Relaxed structures from a DFT study of these cases:
- an N dangling bond (backed by three Ga) with added F near the interface of Si3N4 on the polar faces of GaN
- an N dangling bond (backed by three Ga) near the interface of Si3N4 on the polar faces of GaN

They can include metastable forms and reference structures, such as a clean host or a free molecule. Learned potentials proposed many of the starting structures, and made any amorphous part.

A periodic cell (FGa75H20N146Si50), relaxed in r2SCAN:
292
Lattice="11.4786 0 0 -0.4415 11.4701 0 -0.2932 -0.2245 23.9293" pbc="T T T"
N 10.149 1.238 0.461
N 0.017 6.636 0.536
N 9.172 4.403 0.683
N 1.67 0.436 0.85
N 6.987 1.987 0.765
N 3.821 2.722 0.827
N 0.752 3.577 0.833
N 6.132 4.991 0.752
N 2.16 8.859 0.827
N 10.538 9.654 0.811
N 4.26 11.098 0.761
N 3.05 5.785 0.857
N 8.297 7.372 0.905
N 5.266 8.094 0.882
N 7.477 10.416 1.146
Ga 8.735 2.499 1.249
Ga 6.48 0.294 1.336
Ga 10.137 7.842 1.348
Ga 0.403 1.7 1.361
Ga 5.676 3.184 1.386
Ga 10.94 4.879 1.415
Ga 4.748 6.264 1.397
Ga 1.774 7.032 1.358
Ga 0.859 10.187 1.414
Ga 9.322 11.039 1.432
Ga 3.357 0.918 1.452
Ga 2.576 4.095 1.457
Ga 7.842 5.559 1.456
Ga 3.91 9.344 1.482
Ga 6.974 8.574 1.605
N 6.556 0.171 3.322
N 0.364 1.747 3.342
N 8.802 2.5 3.265
N 10.966 4.834 3.337
N 1.693 7.091 3.346
N 10.107 7.851 3.307
N 3.483 0.949 3.401
N 5.659 3.254 3.351
N 2.574 4.005 3.4
N 7.879 5.551 3.374
N 4.819 6.315 3.371
N 3.916 9.358 3.402
N 0.826 10.124 3.377
N 9.252 10.947 3.368
N 7.007 8.601 3.49
Ga 7.017 1.982 3.931
Ga 1.691 0.456 3.998
Ga 10.107 1.26 4.026
Ga 3.906 2.737 4.023
Ga 0.81 3.517 4.001
Ga 9.211 4.266 3.982
Ga 6.104 5.025 4.013
Ga 3.028 5.808 3.978
Ga -0.048 6.601 4.017
Ga 8.363 7.325 4.033
Ga 2.132 8.858 4.027
Ga 10.553 9.636 4.008
Ga 7.466 10.424 4.018
Ga 4.359 11.153 4.032
Ga 5.224 8.074 4.068
N 7.012 1.978 5.908
N 9.218 4.273 5.931
N 3.029 5.805 5.942
N 1.695 0.458 5.965
N 10.102 1.229 5.975
N 3.908 2.744 5.971
N 0.816 3.512 5.954
N 6.12 5.03 5.953
N -0.06 6.582 5.962
N 8.352 7.342 5.965
N 5.232 8.092 5.994
N 2.139 8.874 5.971
N 10.539 9.642 5.954
N 7.46 10.414 5.96
N 4.357 11.159 5.978
Ga 6.565 0.208 6.603
Ga 3.459 0.964 6.618
Ga 0.392 1.736 6.637
Ga 8.762 2.493 6.591
Ga 5.681 3.239 6.587
Ga 2.585 4.024 6.602
Ga 10.985 4.787 6.595
Ga 7.887 5.549 6.569
Ga 4.79 6.295 6.604
Ga 1.72 7.084 6.598
Ga 10.112 7.873 6.617
Ga 7.01 8.623 6.583
Ga 3.904 9.373 6.614
Ga 0.821 10.151 6.633
Ga 9.224 10.911 6.62
N 8.761 2.496 8.539
N 5.676 3.236 8.537
N 10.998 4.789 8.543
N 7.885 5.564 8.502
N 4.797 6.287 8.546
N 1.726 7.088 8.536
N 7.004 8.627 8.521
N 3.901 9.359 8.549
N 6.554 0.194 8.559
N 3.456 0.965 8.571
N 0.397 1.728 8.602
N 2.586 4.019 8.558
N 10.117 7.903 8.559
N 0.826 10.147 8.597
N 9.221 10.908 8.574
Ga 9.21 4.3 9.134
Ga -0.045 6.6 9.146
Ga 8.34 7.353 9.128
Ga 5.24 8.082 9.146
Ga 10.092 1.227 9.201
Ga 6.997 1.978 9.198
Ga 3.907 2.749 9.219
Ga 0.842 3.515 9.248
Ga 6.134 5.015 9.166
Ga 3.023 5.8 9.206
Ga 2.144 8.858 9.23
Ga 7.45 10.397 9.196
Ga 4.327 11.141 9.185
Ga 1.717 0.442 9.288
Ga 10.554 9.68 9.295
N 8.351 7.376 11.038
N 10.068 1.24 11.138
N 9.204 4.34 11.053
N 6.147 4.984 11.115
N 3.018 5.803 11.147
N -0.049 6.635 11.06
N 5.253 8.048 11.078
N 4.286 11.093 11.116
N 6.997 1.959 11.162
N 3.905 2.755 11.17
N 0.837 3.526 11.24
N 2.158 8.832 11.182
N 7.435 10.394 11.159
N 1.725 0.425 11.263
N 10.562 9.742 11.321
Ga 6.483 0.153 11.731
Ga 8.78 2.563 11.702
Ga 10.969 4.867 11.656
Ga 7.877 5.624 11.725
Ga 4.807 6.257 11.723
Ga 10.098 7.896 11.737
Ga 7.004 8.586 11.711
Ga 5.673 3.217 11.789
Ga 1.687 7.05 11.822
Ga 3.943 9.283 11.765
Ga 3.494 0.963 11.869
Ga 0.359 1.708 11.854
Ga 2.615 4.053 11.926
Ga 9.132 10.998 11.881
Ga 0.94 10.101 12.019
H 3.742 1.111 13.442
H 0.217 1.504 13.388
N 6.108 -0.019 13.561
N 8.95 2.945 13.551
N 10.801 5.199 13.58
N 8.09 5.778 13.637
N 5.029 6.114 13.617
N 10.005 7.82 13.631
N 6.993 8.289 13.595
N 1.415 7.125 13.739
N 2.965 4.285 13.792
N 4.074 8.684 13.755
N 9.031 -0.023 13.935
N 5.586 3.132 13.875
H -0.009 4.531 14.002
N 1.579 9.809 13.959
H 6.559 3.379 14.095
Si 9.158 4.57 14.08
H 4.271 9.624 14.135
Si 8.406 7.427 14.159
Si 5.516 7.62 14.226
Si -0.207 6.835 14.26
H 0.468 2.645 14.44
Si 4.565 4.659 14.365
Si 2.4 8.33 14.49
H 9.333 10.952 14.484
Si 5.614 1.32 14.591
Si 6.967 11.146 14.637
Si 8.841 1.701 14.709
N 0.561 3.396 15.128
N 7.267 1.359 15.282
Si 2.181 3.909 15.257
Si 0.899 10.587 15.252
N 1.516 0.795 15.51
N 9.22 4.316 15.742
N 10.674 10.621 15.676
N 3.362 2.737 15.836
N 4.651 0.453 15.901
N 10.109 1.819 15.899
N 5.72 7.65 15.938
N 8.474 7.862 15.859
N -0.375 6.782 16.003
N 6.597 10.153 15.954
N 4.699 4.841 16.095
Si 10.629 3.441 16.157
N 2.829 8.033 16.175
Si -0.106 0.778 16.289
Si 3.016 1.177 16.278
H 9.086 5.111 16.354
N 1.958 5.258 16.381
Si 7.067 8.577 16.535
Si 9.812 7.57 16.881
Si 4.402 7.928 16.931
N 1.295 10.012 16.889
Si 5.267 10.862 16.921
Si 4.513 3.348 16.98
H 6.404 2.078 17.064
Si 0.504 5.732 17.137
Si 3.441 5.41 17.215
Si -0.357 10.167 17.298
N 4.25 9.576 17.549
N 11.091 4.18 17.599
H 6.839 5.941 17.635
Si 2.517 9.155 17.6
N 5.668 2.371 17.712
N 2.578 1.365 17.924
N 10.313 8.883 17.938
N -0.15 0.278 18.008
N 9.403 6.39 18.037
N 6.834 0.141 18.14
N 4.062 6.708 18.128
N 3.465 4.005 18.191
N 7.159 8.744 18.247
H 2.046 0.616 18.342
Si 7.902 5.888 18.644
N 0.608 6.711 18.581
H 8.721 2.102 18.691
Si 2.626 2.748 18.93
Si 7.324 10.359 18.871
Si 10.053 3.837 19.022
Si 5.89 1.27 19.129
N 9.647 2.159 19.104
N 8.33 4.329 19.228
Si 10.556 6.469 19.325
N 2.083 8.841 19.329
Si 10.342 0.637 19.415
N 8.946 10.643 19.51
Si 10.057 9.258 19.627
N 4.874 -0.021 19.895
N 1.228 3.022 19.944
Si 4.31 6.313 19.853
Si 1.599 7.252 19.937
N 10.885 4.951 20.064
N 7.475 6.616 20.135
Si 6.667 8.153 20.098
N 3.706 2.353 20.176
N 5.401 4.888 20.164
N 6.35 2.474 20.349
N 2.565 5.861 20.283
N 9.886 7.711 20.286
N 6.478 9.942 20.276
Si 7.085 4.054 20.38
N 4.955 7.924 20.362
N 2.075 0.318 20.482
Si 1.093 4.649 20.599
N -0.085 9.857 20.599
Si 1.658 10.06 20.564
Si 4.713 9.774 20.744
Si 3.7 0.771 20.772
Si 4.864 3.366 20.753
Si 1.085 1.6 21.041
N 10.958 0.913 21.141
H -0.439 10.683 21.1
Si 8.657 7.146 21.316
H 0.136 8.221 21.507
N 0.682 7.36 21.561
N 7.732 8.509 21.713
N 3.054 9.875 21.654
Si 7.089 10.155 21.91
N 8.327 0.32 22.117
N 7.358 4.279 22.148
N 0.751 4.822 22.315
N 4.512 3.633 22.425
N 9.534 5.986 22.359
N 5.417 10.177 22.393
N 4.008 0.938 22.456
H 7.554 0.859 22.534
Si 9.775 1.247 22.47
N 1.639 2.298 22.53
N 10.104 3.014 22.527
H 5.508 6.118 22.554
Si -0.172 6.232 22.636
Si 8.95 4.357 22.829
Si 5.788 4.715 22.922
Si 3.95 10.822 22.924
Si 3.398 2.415 23.028
Si 0.358 3.348 23.037
H 1.915 8.64 23.733
H 10.256 9.486 23.722
F 7.633 9.677 23.673
H 7.92 7.214 23.818
H 5.031 7.936 23.792

A periodic cell (FGa75H20N146Si50), relaxed in r2SCAN:
292
Lattice="11.4786 0 0 -0.4415 11.4701 0 -0.2932 -0.2245 23.9293" pbc="T T T"
N 7.83 10.097 0.313
N 10.135 1.214 0.435
N 0.039 6.601 0.522
N 9.158 4.384 0.688
N 6.097 5.093 0.742
F 7.149 11.391 0.662
N 1.617 0.442 0.839
N 3.787 2.758 0.85
N 0.733 3.567 0.829
N 2.197 8.864 0.841
N 10.672 9.559 0.752
N 4.186 11.145 0.814
N 6.849 2.179 0.868
N 3.043 5.807 0.864
N 8.354 7.332 0.891
N 5.249 8.148 0.858
Ga 9.397 10.909 1.223
Ga 8.657 2.513 1.253
Ga 10.112 7.792 1.32
Ga 0.352 1.7 1.365
Ga 10.919 4.873 1.409
Ga 7.85 5.625 1.427
Ga 4.729 6.342 1.398
Ga 1.763 7.048 1.362
Ga 7.059 8.563 1.381
Ga 0.893 10.177 1.417
Ga 3.256 0.97 1.476
Ga 5.585 3.381 1.461
Ga 2.533 4.128 1.462
Ga 3.92 9.371 1.525
Ga 6.114 0.636 1.565
N 9.192 10.942 3.194
N 0.323 1.765 3.339
N 8.759 2.521 3.268
N 10.939 4.852 3.332
N 1.671 7.116 3.35
N 10.113 7.87 3.306
N 6.978 8.684 3.332
N 6.467 0.256 3.398
N 3.435 0.993 3.419
N 5.595 3.329 3.412
N 2.532 4.04 3.408
N 7.843 5.565 3.377
N 4.792 6.37 3.373
N 3.882 9.403 3.431
N 0.806 10.152 3.378
Ga 8.328 7.378 3.931
Ga 7.423 10.463 3.929
Ga 1.645 0.479 4.008
Ga 10.052 1.247 3.958
Ga 6.978 2.067 3.976
Ga 0.768 3.537 4.001
Ga 9.179 4.297 3.974
Ga 6.08 5.094 4.035
Ga 3.007 5.843 3.981
Ga -0.072 6.62 4.015
Ga 5.232 8.134 4.025
Ga 2.099 8.877 4.036
Ga 10.51 9.658 3.954
Ga 3.853 2.781 4.055
Ga 4.287 11.186 4.09
N 10.066 1.24 5.929
N 6.979 2.021 5.934
N 9.194 4.299 5.929
N 3.005 5.832 5.948
N 8.317 7.381 5.904
N 10.505 9.677 5.917
N 7.429 10.449 5.898
N 1.664 0.481 5.971
N 3.874 2.77 5.997
N 0.786 3.533 5.956
N 6.092 5.069 5.973
N -0.084 6.602 5.963
N 5.217 8.13 5.966
N 2.111 8.897 5.979
N 4.315 11.189 6.015
Ga 7.869 5.593 6.546
Ga 6.543 0.234 6.589
Ga 3.419 0.994 6.641
Ga 0.35 1.754 6.62
Ga 8.744 2.518 6.578
Ga 5.649 3.28 6.6
Ga 2.551 4.054 6.609
Ga 10.956 4.811 6.592
Ga 4.766 6.338 6.598
Ga 1.691 7.106 6.599
Ga 10.074 7.901 6.575
Ga 6.993 8.657 6.552
Ga 3.88 9.391 6.614
Ga 0.784 10.171 6.621
Ga 9.188 10.933 6.59
N 8.745 2.515 8.531
N 5.653 3.259 8.549
N 10.978 4.809 8.544
N 7.869 5.59 8.49
N 4.775 6.314 8.546
N 1.704 7.106 8.539
N 10.093 7.923 8.533
N 6.986 8.65 8.502
N 6.536 0.212 8.551
N 3.431 0.985 8.589
N 0.371 1.746 8.594
N 2.562 4.04 8.566
N 3.882 9.375 8.552
N 0.801 10.165 8.591
N 9.197 10.927 8.554
Ga 9.189 4.321 9.124
Ga -0.071 6.622 9.135
Ga 8.322 7.376 9.116
Ga 5.228 8.104 9.143
Ga 10.07 1.243 9.191
Ga 6.98 1.996 9.186
Ga 3.884 2.771 9.224
Ga 0.818 3.531 9.244
Ga 6.118 5.042 9.156
Ga 3.003 5.821 9.205
Ga 2.123 8.877 9.224
Ga 7.431 10.415 9.185
Ga 4.309 11.159 9.181
Ga 1.69 0.458 9.286
Ga 10.528 9.695 9.277
N 8.338 7.39 11.034
N 10.055 1.252 11.131
N 9.188 4.352 11.05
N 6.136 4.998 11.11
N -0.068 6.649 11.056
N 5.245 8.06 11.08
N 4.275 11.105 11.117
N 6.986 1.969 11.155
N 3.89 2.767 11.176
N 0.823 3.538 11.242
N 3.003 5.815 11.151
N 2.143 8.845 11.181
N 7.424 10.405 11.154
N 1.709 0.437 11.266
N 10.546 9.752 11.315
Ga 10.954 4.879 11.648
Ga 6.473 0.164 11.727
Ga 8.767 2.574 11.696
Ga 7.866 5.636 11.722
Ga 4.795 6.265 11.716
Ga 10.084 7.909 11.738
Ga 6.996 8.599 11.712
Ga 5.664 3.226 11.777
Ga 1.67 7.062 11.816
Ga 3.93 9.293 11.758
Ga 3.482 0.973 11.869
Ga 0.342 1.72 11.852
Ga 2.603 4.064 11.929
Ga 9.121 11.009 11.869
Ga 0.925 10.112 12.012
H 3.743 1.109 13.446
H 0.196 1.517 13.388
N 6.115 -0.012 13.563
N 8.944 2.948 13.551
N 10.795 5.199 13.58
N 8.085 5.782 13.641
N 5.024 6.108 13.614
N 10 7.822 13.639
N 6.991 8.293 13.604
N 1.408 7.119 13.74
N 2.973 4.269 13.8
N 4.067 8.68 13.754
N 9.032 -0.018 13.936
N 5.596 3.127 13.868
H -0.009 4.533 13.992
N 1.574 9.803 13.96
H 6.571 3.372 14.079
Si 9.153 4.572 14.081
H 4.263 9.619 14.137
Si 8.403 7.426 14.167
Si 5.508 7.616 14.214
Si -0.212 6.832 14.263
H 0.467 2.65 14.437
Si 4.578 4.645 14.36
Si 2.392 8.325 14.488
H 9.336 10.957 14.479
Si 5.621 1.319 14.597
Si 6.971 11.154 14.639
Si 8.846 1.704 14.709
N 0.57 3.392 15.135
N 7.274 1.361 15.296
Si 2.195 3.888 15.264
Si 0.902 10.581 15.256
N 1.531 0.788 15.506
N 9.221 4.317 15.746
N 10.677 10.626 15.68
N 3.388 2.716 15.845
N 4.678 0.44 15.921
N 10.114 1.822 15.901
N 5.711 7.65 15.928
N 8.473 7.859 15.881
N -0.373 6.771 16.011
N 6.611 10.169 15.967
N 4.732 4.812 16.092
Si 10.633 3.444 16.158
N 2.816 8.024 16.177
Si -0.092 0.785 16.285
Si 3.036 1.153 16.276
H 9.078 5.107 16.361
N 1.976 5.234 16.397
Si 7.05 8.587 16.501
Si 9.823 7.566 16.898
Si 4.385 7.913 16.917
N 1.294 10.006 16.896
Si 4.563 3.316 16.98
Si 5.291 10.849 16.96
H 6.457 2.04 17.104
Si 0.521 5.728 17.145
Si 3.47 5.369 17.208
Si -0.358 10.176 17.301
N 4.251 9.562 17.546
N 11.094 4.178 17.603
Si 2.517 9.152 17.611
N 5.713 2.337 17.74
H 6.834 5.989 17.768
N 2.607 1.318 17.922
N 10.321 8.887 17.947
N -0.131 0.293 18.006
N 9.415 6.4 18.074
N 4.083 6.674 18.112
N 3.518 3.973 18.197
N 7.072 8.759 18.226
N 6.852 0.084 18.25
H 2.04 0.588 18.325
H 8.778 2.095 18.602
N 0.626 6.722 18.58
Si 7.933 5.936 18.742
Si 2.714 2.69 18.932
Si 10.076 3.848 19.04
Si 7.361 10.333 19.013
N 9.652 2.168 19.119
Si 5.885 1.253 19.19
N 8.369 4.385 19.317
N 2.11 8.828 19.345
Si 10.379 0.652 19.427
Si 10.589 6.471 19.355
N 9.002 10.641 19.51
Si 10.114 9.264 19.647
Si 4.293 6.241 19.833
Si 6.521 8.1 19.794
Si 1.62 7.24 19.94
N 5.001 -0.135 20.016
N 1.366 2.999 19.978
N 3.907 2.221 20.066
N 10.958 4.934 20.056
N 5.442 4.849 20.157
N 7.497 6.771 20.21
N 2.58 5.831 20.271
N 9.899 7.724 20.307
N 4.906 7.878 20.32
N 6.447 2.43 20.408
Si 7.129 4.017 20.434
N 2.149 0.294 20.503
N 6.714 9.686 20.497
Si 1.157 4.622 20.605
N -0.035 9.854 20.621
Si 1.711 10.036 20.597
Si 3.783 0.688 20.814
Si 4.926 3.32 20.773
Si 4.8 9.685 20.879
N 11.005 0.929 21.13
Si 1.141 1.572 21.054
H -0.395 10.682 21.116
Si 8.718 7.173 21.405
H 7.746 0.747 21.538
H 0.171 8.193 21.519
N 0.711 7.328 21.553
N 3.096 9.849 21.713
N 8.402 0.218 22.121
N 7.355 4.306 22.173
N 0.797 4.788 22.311
N 9.586 5.931 22.322
Si 7.216 10.006 22.297
N 4.502 3.628 22.411
N 8.159 8.488 22.35
N 4.058 0.932 22.49
Si 9.783 1.228 22.509
N 1.667 2.269 22.547
N 10.105 2.999 22.52
H 5.462 6.126 22.493
N 5.446 10.069 22.5
Si -0.139 6.191 22.64
Si 8.957 4.351 22.849
Si 5.769 4.75 22.923
Si 0.366 3.322 23.033
Si 3.984 10.812 22.989
Si 3.411 2.407 23.056
H 8.167 8.066 23.297
H 1.96 8.651 23.748
H 10.405 9.334 23.661
H 4.927 7.983 23.767

A periodic cell (FGa75H20N146Si50), relaxed in r2SCAN:
292
Lattice="11.4786 0 0 -0.4415 11.4701 0 -0.2932 -0.2245 23.9293" pbc="T T T"
N 10.144 1.22 0.443
N 0.031 6.627 0.537
N 9.181 4.392 0.691
N 6.98 1.953 0.824
N 3.836 2.708 0.848
N 0.761 3.565 0.837
N 6.133 4.975 0.772
N 2.164 8.853 0.848
N 10.534 9.642 0.833
N 4.288 11.084 0.791
N 1.678 0.423 0.857
N 3.052 5.772 0.87
N 8.323 7.348 0.88
N 5.246 8.069 0.888
Ga 8.73 2.493 1.254
Ga 10.079 7.816 1.343
N 7.44 10.404 1.252
Ga 0.399 1.685 1.356
Ga 5.693 3.179 1.425
Ga 10.944 4.875 1.421
Ga 7.866 5.619 1.437
Ga 4.75 6.25 1.419
Ga 1.775 7.024 1.373
Ga 0.852 10.173 1.428
Ga 6.477 0.29 1.492
Ga 3.361 0.903 1.473
Ga 2.582 4.083 1.473
Ga 7.023 8.503 1.503
Ga 3.918 9.327 1.507
Ga 9.332 11.012 1.482
N 0.361 1.746 3.344
N 8.803 2.499 3.283
N 10.971 4.833 3.343
N 10.128 7.857 3.333
N 6.528 0.199 3.438
N 3.476 0.95 3.42
N 5.655 3.262 3.384
N 2.576 4.003 3.415
N 7.877 5.543 3.387
N 4.821 6.32 3.389
N 1.699 7.088 3.361
N 7.002 8.634 3.442
N 3.912 9.366 3.424
N 0.829 10.126 3.392
N 9.259 10.95 3.41
Ga 1.684 0.457 4.009
Ga 10.107 1.267 4.043
Ga 7.019 2.005 3.977
Ga 3.905 2.737 4.042
Ga 0.808 3.516 4.005
Ga 9.209 4.273 3.985
Ga 6.113 5.034 4.025
Ga 3.032 5.809 3.99
Ga -0.048 6.602 4.025
Ga 8.36 7.339 3.988
Ga 2.131 8.856 4.039
Ga 10.559 9.629 4.028
Ga 7.46 10.427 4.034
Ga 5.24 8.089 4.057
Ga 4.338 11.155 4.08
N 7.015 1.989 5.947
N 9.222 4.276 5.942
N 8.348 7.349 5.949
N 1.693 0.459 5.98
N 10.103 1.234 5.995
N 3.908 2.743 5.992
N 0.817 3.511 5.963
N 6.12 5.034 5.97
N 3.029 5.806 5.956
N -0.058 6.58 5.975
N 5.236 8.097 5.994
N 2.139 8.874 5.987
N 10.543 9.645 5.977
N 7.461 10.416 5.98
N 4.346 11.16 6.019
Ga 6.565 0.211 6.614
Ga 3.451 0.968 6.639
Ga 0.392 1.737 6.649
Ga 8.767 2.501 6.607
Ga 5.679 3.247 6.603
Ga 2.584 4.026 6.61
Ga 10.986 4.788 6.601
Ga 7.891 5.559 6.562
Ga 4.792 6.301 6.605
Ga 1.718 7.083 6.605
Ga 10.105 7.871 6.612
Ga 7.014 8.621 6.585
Ga 3.904 9.368 6.625
Ga 0.823 10.152 6.645
Ga 9.225 10.913 6.628
N 7.888 5.567 8.504
N 1.725 7.087 8.547
N 7.005 8.626 8.53
N 6.554 0.194 8.575
N 3.453 0.967 8.593
N 0.399 1.728 8.618
N 8.764 2.498 8.557
N 5.674 3.237 8.555
N 2.584 4.019 8.569
N 11 4.788 8.554
N 4.796 6.289 8.554
N 10.115 7.901 8.563
N 3.901 9.355 8.564
N 0.828 10.149 8.613
N 9.223 10.909 8.588
Ga 9.211 4.303 9.138
Ga -0.047 6.599 9.148
Ga 8.341 7.353 9.131
Ga 10.094 1.228 9.209
Ga 6.999 1.979 9.201
Ga 3.905 2.751 9.228
Ga 6.137 5.018 9.163
Ga 3.022 5.8 9.207
Ga 5.243 8.081 9.15
Ga 2.144 8.856 9.235
Ga 7.451 10.395 9.198
Ga 4.326 11.14 9.188
Ga 1.716 0.443 9.303
Ga 0.842 3.515 9.256
Ga 10.553 9.677 9.295
N 8.353 7.375 11.046
N 10.072 1.241 11.149
N 9.204 4.339 11.062
N 6.15 4.983 11.115
N -0.051 6.633 11.068
N 5.254 8.044 11.086
N 4.285 11.091 11.124
N 7 1.957 11.168
N 3.904 2.755 11.183
N 3.014 5.799 11.153
N 2.155 8.829 11.191
N 7.438 10.391 11.166
N 1.728 0.428 11.287
N 0.836 3.526 11.252
N 10.563 9.74 11.329
Ga 6.485 0.15 11.725
Ga 8.78 2.562 11.706
Ga 10.967 4.865 11.661
Ga 7.878 5.621 11.725
Ga 4.806 6.249 11.713
Ga 10.1 7.895 11.741
Ga 7.007 8.585 11.712
Ga 5.677 3.216 11.784
Ga 1.684 7.047 11.823
Ga 3.941 9.279 11.761
Ga 3.502 0.964 11.876
Ga 0.358 1.711 11.867
Ga 2.612 4.051 11.932
Ga 9.135 10.997 11.878
Ga 0.938 10.1 12.019
H 0.207 1.518 13.403
H 3.799 1.123 13.459
N 6.11 -0.024 13.556
N 8.949 2.944 13.558
N 10.799 5.192 13.592
N 8.088 5.771 13.643
N 5.023 6.095 13.609
N 10.005 7.813 13.64
N 6.992 8.278 13.603
N 1.41 7.116 13.747
N 2.963 4.266 13.805
N 4.068 8.671 13.752
N 9.031 -0.017 13.941
N 5.59 3.126 13.87
H -0.008 4.527 14.009
N 1.58 9.804 13.962
H 6.562 3.371 14.094
Si 9.155 4.565 14.088
H 4.272 9.609 14.134
Si 8.408 7.413 14.157
Si 5.505 7.602 14.203
Si -0.21 6.827 14.269
Si 4.57 4.638 14.36
H 0.456 2.651 14.451
Si 2.393 8.324 14.486
H 9.332 10.957 14.488
Si 5.598 1.311 14.575
Si 6.967 11.159 14.628
Si 8.838 1.703 14.715
N 0.561 3.388 15.154
N 7.259 1.36 15.284
Si 2.185 3.892 15.27
Si 0.905 10.587 15.251
N 1.53 0.794 15.501
N 10.679 10.631 15.675
N 9.211 4.317 15.755
N 4.663 0.44 15.911
N 10.104 1.823 15.909
N 3.379 2.723 15.851
N 5.702 7.636 15.915
N 8.474 7.849 15.866
N 6.599 10.161 15.941
N -0.379 6.771 16.017
N 4.723 4.817 16.092
Si 10.622 3.446 16.174
N 2.811 8.027 16.176
Si -0.094 0.792 16.278
Si 3.028 1.161 16.28
H 9.061 5.109 16.365
N 1.964 5.241 16.401
Si 7.045 8.576 16.458
Si 9.815 7.567 16.897
Si 4.382 7.913 16.907
N 1.299 10.019 16.894
Si 5.279 10.849 16.93
Si 4.55 3.325 16.983
H 6.433 2.041 17.074
Si 3.46 5.378 17.203
Si 0.511 5.736 17.154
Si -0.354 10.184 17.294
N 4.254 9.561 17.539
N 11.084 4.195 17.614
Si 2.517 9.155 17.603
N 5.705 2.344 17.728
H 6.814 6.016 17.814
N 2.596 1.338 17.926
N 10.325 8.891 17.935
N -0.132 0.303 17.999
N 9.401 6.419 18.09
N 4.075 6.681 18.106
N 6.856 0.099 18.194
N 3.508 3.987 18.2
N 7.085 8.752 18.173
H 2.043 0.601 18.337
N 0.611 6.732 18.591
H 8.733 2.125 18.678
Si 7.925 5.961 18.775
Si 2.684 2.715 18.933
Si 7.38 10.345 18.91
Si 10.069 3.868 19.047
N 9.651 2.19 19.11
Si 5.907 1.255 19.159
N 8.357 4.404 19.335
N 2.108 8.838 19.335
Si 10.369 0.669 19.412
Si 10.573 6.494 19.373
N 9.001 10.646 19.476
Si 10.115 9.279 19.628
Si 6.503 8.116 19.735
Si 4.28 6.253 19.826
Si 1.611 7.255 19.942
N 4.973 -0.099 19.957
N 1.319 3.018 19.967
N 3.836 2.272 20.108
N 10.936 4.959 20.072
N 5.432 4.877 20.167
N 7.486 6.823 20.236
N 2.571 5.847 20.274
N 9.883 7.758 20.318
N 4.894 7.905 20.281
N 6.41 2.448 20.386
Si 7.118 4.02 20.441
N 6.678 9.726 20.36
N 2.142 0.306 20.498
Si 1.133 4.641 20.613
N -0.037 9.871 20.599
Si 1.703 10.05 20.581
Si 3.774 0.719 20.795
Si 4.901 3.347 20.767
Si 4.742 9.701 20.806
N 11.008 0.933 21.121
Si 1.142 1.589 21.051
H -0.396 10.694 21.102
Si 8.693 7.263 21.436
H 0.164 8.219 21.518
N 0.701 7.352 21.554
N 3.096 9.85 21.684
N 8.372 0.404 21.847
H 7.555 1.023 21.937
Si 7.172 10.16 21.992
N 7.364 4.289 22.177
N 0.785 4.818 22.321
N 9.561 5.995 22.341
N 8.144 8.684 22.303
Si 9.793 1.282 22.442
N 4.518 3.618 22.42
N 5.464 10.122 22.385
N 4.063 0.922 22.474
N 1.676 2.287 22.541
N 10.125 3.034 22.514
H 5.483 6.103 22.559
Si -0.151 6.224 22.654
Si 8.964 4.384 22.854
Si 0.386 3.344 23.045
Si 5.787 4.714 22.957
Si 4.007 10.808 22.967
Si 3.427 2.393 23.057
H 8.151 8.398 23.287
H 10.225 9.482 23.744
F 7.526 10.656 23.705
H 4.976 7.885 23.797
H 1.923 8.637 23.755
